First-principles data

CaIn2Ge2 (space group P-3m1), (11-20) surface, 4.4 Å film / r2SCAN+D3(BJ)-ATM / valence band maximum below the vacuum level: 4.5 eV